compound & symmetry & system & measured & functional & remark & result \\
\hline
MgHfN2 & I41/amd & - & - & a search for surface states (r2SCAN) & may differ on a face or cut of like energy & calculated extension of empty surface states into the gap from the conduction band edge 0.00 eV; calculated energy by which filled surface states extend into the bandgap 0.21 eV; calculated energy range of the band gap covered by surface states 0.21 eV \\
orthorhombic MgNiIn$_4$ & Cmcm, no. 63 & slab: large & - & RPBE & +1.23 eV on another face & RPBE ΔΔE_ads (H − CO) 0.85 eV \\
orthorhombic OsSi$_2$ (osmium disilicide) & Cmce, no. 64 & (101) surface plane & - & r²SCAN & - & specific surface energy 1.74 J m⁻² \\
orthorhombic CuGeAsTe & Pca2$_1$, no. 29 & elements: metals & - & r2SCAN+rVV10 & - & lowest energy change on exchanging the positions of two dissimilar atoms 0.75 eV \\
rhombohedral NaSmSe$_2$ & R$\bar{3}$m, no. 166 & - & - & r2SCAN+rVV10 & - & formation energy -1.98 eV atom⁻¹ \\
tetragonal Mn$_2$Pd$_9$Tl & P4/mmm, no. 123 & - & - & r²SCAN & - & density ρ 11.42 g/cc; energy above the lowest-energy combination of other phases 12 meV per atom; atomisation energy per atom 4.10 eV atom⁻¹; total density of states (TDOS) at E$_F$ 0.71 per eV per atom \\
Ir2BeSi & Fm-3m & (331) surface & - & r²SCAN & - & work function φ 5.11 eV \\
orthorhombic Cs$_2$BeF$_4$ (cesium tetrafluoroberyllate) & Pnma, no. 62 & (010) surface plane & - & band alignment in G0W0 (on r2SCAN's bands) & - & G0W0 ionization potential 10.58 eV; depth of the G0W0 quasiparticle conduction band edge below the vacuum level -0.98 eV \\
tetragonal CuO (cupric oxide) & P4$_2$/mmc, no. 131 & (112) surface plane & - & r²SCAN & - & specific surface energy 1.17 J m⁻² \\
cubic Hf$_3$Zr$_3$N & Fd$\bar{3}$m, no. 227 & - & - & r²SCAN & - & elastic shear modulus 49 GPa; E-modulus 128 GPa \\
trigonal CaMg$_2$As$_2$ & P$\bar{3}$m1, no. 164 & - & - & r²SCAN & - & formation energy -1.14 eV atom⁻¹ \\
rhombohedral UCo$_5$ & R$\bar{3}$m, no. 166 & - & - & r²SCAN & - & net magnetic moment μ 0.82 μ_B/atom \\
BaSr2PbF8 & I4/mmm & - & - & r²SCAN & - & net magnetic moment μ 0.00 μ_B/atom \\
monoclinic Tb$_3$Co$_2$Ge$_4$ (001) & C2/m, no. 12 & - & - & r²SCAN & on the Tb side of (001), with the saddle 0.81 eV below the gas & dissociative adsorption barrier of gas-phase H$_2$O (r2SCAN) 0.00 eV \\
monoclinic Ag$_{13}$Zn$_2$ & C2/m, no. 12 & - & - & r2SCAN+rVV10 & - & formation energy -0.01 eV atom⁻¹ \\
Sr5GeSb2 & Pnma & - & - & r2SCAN+rVV10 & - & volume 35.5 Å³/atom \\
monoclinic Ca$_8$HgZnFe$_6$Si$_{16}$O$_{48}$ & C2, no. 5 & gap: HSE06, wavelength: 589, thickness: 500 & - & r2SCAN+U with independent particles and HSE06's gap, where absorption reaches 1 per μm & 1.52 eV above the gap & photon energy at α = 1 × 10⁴ cm⁻¹ 4.36 eV \\
InAlN2 & Pna21 & Cd on In's site & - & the study of a defect in HSE06 (with r2SCAN's lattice and size correction) & - & E$_A$ − E$_{VBM}$ of the defect (HSE06) 0.74 eV; ionisation energy of the defect's deepest level with respect to the nearer band edge (HSE06) 0.74 eV \\
Zr5Se2S4 & C2/m & - & - & r²SCAN & - & volume 19.6 Å³/atom \\
C14 TiMn$_2$ & - & - & - & r²SCAN & - & incompressibility 87 GPa \\
cubic Zn$_3$BeTe$_4$ (110) & P$\bar{4}$3m, no. 215 & - & - & r2SCAN+rVV10 & - & specific surface energy 0.46 J m⁻² \\
La3Ni2Si2N3 & I4/mmm & - & - & PBEsol & - & density ρ 6.75 g/cc; energy above the lowest-energy combination of other phases -5 meV per atom; total density of states (TDOS) at E$_F$ 0.41 per eV per atom \\
cubic Mg$_3$TiNi$_2$ & Fd$\bar{3}$m, no. 227 & - & - & r²SCAN & - & density ρ 4.09 g/cc; energy above the lowest-energy combination of other phases -27 meV per atom; atomisation energy per atom 3.44 eV atom⁻¹; total density of states (TDOS) at E$_F$ 0.43 per eV per atom \\
hexagonal Mo$_2$Fe$_3$Si & P6$_3$/mmc, no. 194 & - & - & r²SCAN & - & incompressibility 218 GPa \\
orthorhombic ZrMoSi & Pnma, no. 62 & - & - & r²SCAN & - & elongation of the equilibrium morphology 1.01; flatness of the equilibrium crystal habit 1.03; relative area of the most exposed facet family in the Wulff construction 31.2 %; ⟨γ⟩_Wulff 2.37 J m⁻²; formation energy of a 5-nanometer particle -0.446 eV atom⁻¹; Wulff crystal sphericity 0.95 \\
orthorhombic CaZn$_2$F$_6$ & Pbcn, no. 60 & ion: Mn2+, site: Zn & - & r2SCAN+U, scaled to measurement & - & Mn²⁺ emission energy (r2SCAN+U) 2.057 eV \\
monoclinic AlF$_3$ (aluminum fluoride) & C2/m, no. 12 & - & AlF3 (R-3c): formation enthalpy -1504 kJ/mol (298 K) & r²SCAN & - & formation energy -3.75 eV atom⁻¹ \\
monoclinic Na$_2$Zn$_2$S$_3$ & P2$_1$/c, no. 14 & - & - & r²SCAN & - & volume 21.3 Å³/atom \\
monoclinic KFeC$_6$O$_6$N$_3$·4H$_2$O & P2/c, no. 13 & - & - & r2SCAN+rVV10 & - & density ρ 2.14 g/cc; energy above the lowest-energy combination of other phases 112 meV per atom; atomisation energy per atom 4.87 eV atom⁻¹ \\
HfTe3 & P21/m & (001) surface & - & optB86b-vdW & - & work function φ 5.03 eV \\
rhombohedral HgInSbTe & R3m, no. 160 & - & - & r2SCAN+rVV10 & - & incompressibility 44 GPa \\
2H-copper gallium oxide & - & neutral vacancy on the O sublattice (V$_\text{O}$), O-rich & - & r²SCAN & - & E$_f$ 5.01 eV \\